DFT results

1. Pb7SnS8 in Fm-3m: PBEsol longitudinal speed of sound in a polycrystal 3.724 km/s, transverse speed of sound in a polycrystal 2.089 km/s, elastic Debye temperature 235.3 K
2. monoclinic ordered AgInSe0.5Te1.5 in C2: HSE06 volume 33 Å³/atom